Compound & Symmetry & Functional & Bulk modulus B [GPa] \\
\hline
FeGa & Pm-3m, cubic & DFT-PBEsol & 200 \\
Ni2Mn3O8 & C2/m, monoclinic & DFT (r2SCAN) & 161 \\
ZrNb5C5 & C2/m & DFT (r2SCAN) & 259 \\
BaSiN2 & Cmce & DFT (r2SCAN) & 103 \\